First-principles data

crystal & case & functional & remark & result \\
\hline
SiH$_{2}$F$_{2}$ adsorbed on CsCl-type RuSi(110) with Ru/Si termination & - & RPBE//rev-vdW-DF2 & the same calculation in rev-vdW-DF2 missed its lab check; some starts fell apart, so it may be short-lived & adsorption energy (negative values indicate binding) -0.94 eV; ΔE$_{f}$ (vs. HF(g), SiH$_{4}$(g), H$_{2}$(g)) -3.16 eV \\
gas-phase dissociative ionization e⁻ + MeN=CH2 → CH3NCH⁺ + H + 2 e⁻ & parent molecule: N-methylmethanimine & B2GP-PLYP-D3(BJ)//ωB97X-D3(BJ) & this method's mean absolute error is over its lab check's limit & thermochemical onset at 0 K 10.21 eV \\
a single Co adatom on bare TiN(111), ending in Ti & - & RPBE & the same calculation in r2SCAN+rVV10 missed its lab check on metal adatoms; functionals disagree on its spin; the slab's magnetism may be an artefact & E$_{ad}$, free-atom reference (negative for exothermic adsorption) -3.961 eV \\
a 2-atom Mo cluster on W(110) & lowest form found, unreacted with the surface & DFT-PBEsol & the same calculation in r2SCAN+rVV10 missed its lab check & per-atom dissociation energy of the supported cluster into isolated adatoms 0.15 eV; reaction energy for cluster(N) → cluster(N−1) + isolated adatom, all adsorbed 0.29 eV; E$_{f}$/atom, referenced to the bulk metal 0.76 eV; E$_{bind}$ per atom, free-atom reference (positive = stable) 6.36 eV \\
the gas-phase dissociation GaH3(OH2)⁺ → GaH2(OH2)⁺ + H & - & ωB97M-V//ωB97X-D3(BJ) & not checked against measurements & fragmentation energy at 0 K 0.03 eV \\
reaction PhEt* → cyclo[C(CH2CH2)CHCHCHCHCH]* + H* on Ru(10-15) & PhEt: ethylbenzene & optB88-vdW//rev-vdW-DF2 & not checked against measurements & surface reaction energy ΔE, each adsorbate in its own cell -0.32 eV \\
amorphous InGaZnO4 of low density (5.53 g/cm³) & O atom (neighbours Zn at 1.96 Å (which has 4 O), In at 2.08 Å (4 O), In at 2.13 Å (5 O), In at 2.46 Å (5 O); 2.51 Å from the defect) at an O vacancy (charge +2; the missing O was bonded to 1 In, 1 Ga and 1 Zn; nearest metals Ga at 2.0 Å, Zn at 2.1 Å, In at 2.3 Å, Ga at 2.6 Å and Ga at 3.3 Å) & DFT-r2SCAN & such values missed their lab check; a learned potential made the glass; includes a lasting rearrangement of the glass & C_Q(¹⁷O) -3.66 MHz; EFG asymmetry parameter η 0.41 \\
free-standing (10-10) film of 2 cation layers cut from hexagonal (P-3m1) La2O3 & indices defined for lattice constants 3.9, 3.9, 6.1 Å, nothing adsorbed & r2SCAN+rVV10 & not checked against measurements; it may have no barrier to the lower form; only metastable; the k-mesh can miss a band edge & electron affinity E$_{vac}$ − E$_{C}$ (bulk E$_{C}$, avg. of both faces) 1.68 eV \\
amorphous indium gallium zinc oxide with an atomic ratio of In:Ga:Zn = 4:2:3 & O atom (bonded to 3 In; to 3 In and 1 Zn without the defect; 2.70 Å from the defect) at an O vacancy (charge +2; the missing O was bonded to 2 In and 1 Zn; nearest metals Zn at 2.0 Å, In at 2.4 Å, In at 2.6 Å, In at 3.1 Å and Zn at 3.1 Å) & DFT-r2SCAN & such values missed their lab check; a learned potential made the glass & C_Q(¹⁷O) 3.76 MHz; EFG asymmetry parameter η 0.78 \\
V_O with added N near the a-Al$_{2}$O$_{3}$/a-InGaZnO$_{4}$ interface & at a depth of 5.1 Å in amorphous Al$_{2}$O$_{3}$ from interface 2 & DFT-r2SCAN & one site in one model; includes a wider rearrangement of the stack; a lower structure may be missing; an unsure charge correction; not checked against measurements & energy change on passivation, atoms exchanged with N$_{2}$ molecules, Fermi level at midgap of amorphous InGaZnO$_{4}$ (negative if exothermic) 3.07 eV; passivation reaction energy with NH$_{3}$ as source and 3/2 H$_{2}$ as by-product, E$_{F}$ at mid-gap of amorphous InGaZnO$_{4}$ (negative if exothermic) 4.06 eV \\
methyl-terminated amorphous SiO$_{2}$ with residual OH (2.8 Si-CH$_{3}$ and 1.4 OH per nm²), a model of SiOCH & reaction O-H* + MoO2Br2 → O-MoO2Br* + HBr, slab cell with a surface area of 1.45 nm² & optB88-vdW//r2SCAN+rVV10 & not checked against measurements; one patch of a glass that a learned potential made; the slab may have a lower form & reaction energy to the adsorbed products, relative to the separated reactants -0.48 eV; reaction energy from the separated reactants to the separated products -0.10 eV; product desorption energy 0.37 eV \\
amorphous indium gallium zinc oxide with an atomic ratio of In:Ga:Zn = 1:2:1 & In atom (with a share of the trapped electrons; neighbours O at 2.17, 2.22, 2.35 and 2.37 Å; nearest metal Ga at 2.65 Å; 4.55 Å from the defect) at interstitial H (charge -1; as a hydroxyl; nearest metals Ga at 2.3 Å, Zn at 2.3 Å, In at 2.6 Å, Ga at 2.8 Å and Ga at 3.0 Å) & HSE06 ΔSCF on r2SCAN geometries & not checked against measurements; a learned potential made the glass; it may ionize in a larger cell; metals trap two of the electrons, and in HSE06 such forms are almost never as stable as charge +1; without the cell's charged background, about 0.2 eV higher per unit of positive charge & ΔBE(In 3d) relative to the In mean in the defect-free film -0.77 eV \\
transition state of the gas-phase silylation Ni(CH2CHCH2)Cp + Si2H6 → Ni(SiH3)Cp + SiH3CH2CHCH2 & S = 0 pathway & ωB97X-D3(BJ) & - & modulus of the imaginary frequency ω‡ 158 cm-1; additional inter-reactant Ni–Si bond distance 2.35 Å; bond order (Mayer) of the additional Ni···Si bonding interaction between the reactants 0.44; additional inter-reactant C–Si bond distance 2.86 Å; bond order (Mayer) of the additional C···Si bonding interaction between the reactants 0.15; Hirshfeld charge of the first reactant fragment 0.07 e \\
O vacancy near the o-Hf$_{0.5}$Zr$_{0.5}$O$_{2}$(100)/a-SiO$_{2}$ interface & 3.0 Å into the orthorhombic Hf0.5Zr0.5O2 from interface 1, total charge +1, reaction: H in the O vacancy → the vacancy + H on a nearby anion & HISS + transition-state theory with a kT/h prefactor & one path at one site in one model; not checked against measurements & log10(k$_{forward}$ [s⁻¹]), ZPE included, at 125 °C -27.2; log10(k$_{forward}$ [s⁻¹]), ZPE included, at 400 °C -10.6; log10 of the ZPE-corrected reverse rate constant in s⁻¹ at 125 °C -2.1; log10 of the ZPE-corrected reverse rate constant in s⁻¹ at 400 °C 4.3 \\
amorphous indium gallium zinc oxide with an atomic ratio of In:Ga:Zn = 3:1:1 & In atom (bonded to 6 O; 3.71 Å from the defect) at an O vacancy (charge 0; the missing O was bonded to 2 In and 1 Ga; nearest metals Ga at 1.6 Å, In at 1.9 Å, In at 2.6 Å, In at 3.5 Å and In at 3.7 Å) & LAK on r2SCAN geometries & such values missed their lab check, which had only other elements; a learned potential made the glass; it may ionize in a larger cell & C_Q(¹¹⁵In) -240 MHz \\
gaseous Ta(NMe2) & name: (dimethylamido)tantalum & B2GP-PLYP-D3(BJ)//ωB97X-D3(BJ) & the singlet is spin-contaminated, so the true gap is probably about twice this; spin-contaminated & ΔE$_{elec}$(singlet − triplet) 0.34 eV \\